{"formula": "CHC(O)CCHCO* fragmentation step giving CHCC(CH)O* + CO* on an Ir(100) slab", "xc": "r²SCAN+rVV10//rev-vdW-DF2", "remark": "the same calculation in rev-vdW-DF2 missed its lab check", "activation barrier from the adsorbed reactant [eV]": 0.22}
{"formula": "CH3OH* → CH2OH* + H* on Ru(10-15) at a DMPD precoverage of 1.2 nm⁻²", "case": "1.69 nm² cell, dmpd: 2,4-dimethylpentadienyl", "xc": "r²SCAN+rVV10//rev-vdW-DF2", "remark": "the same calculation in rev-vdW-DF2 missed its lab check on clean surfaces' barriers", "activation barrier from the adsorbed reactant [eV]": 0.58, "reverse activation barrier from the separately adsorbed products [eV]": 0.94}
{"formula": "reaction Rh(C2H4)2(acac)* → Rh(C2H4)2* + acac* on Rh(111) precovered with 11.4 Al per nm²", "case": "1.57 nm² cell, acac: acetylacetonate", "xc": "RPBE//rev-vdW-DF2", "remark": "the surface itself rearranges; it may split as it lands; the layer has a lower arrangement that the search missed; the search may have missed a lower arrangement of the layer", "activation barrier from the adsorbed reactant [eV]": 0.41}